Simulation summary

orthorhombic Au$_4$Cu$_3$Ni in #47 was studied in PET-OMat-S (machine-learned potential) (remark: without LO-TO splitting), where its top zone-centre optical mode equals 197 cm^-1.
tetragonal CoNi$_3$Pt$_{12}$ in #123 (at the lattice parameters of CoPt$_{12}$Pd$_3$) was studied in DFT-PBEsol, where its net spin moment equals 0.37 Bohr magnetons per atom.
orthorhombic AsCrOSi in #59 (parallel spin alignment) was studied in DFT-PBEsol (remark: doubtful), where its density of states within about 0.4 eV of the Fermi energy equals 0.352 states/eV per atom.
tetragonal Sb$_2$U in #129 was studied in DFT-r2SCAN (remark: not the ground state), where its net spin moment equals 0.68 Bohr magnetons per atom.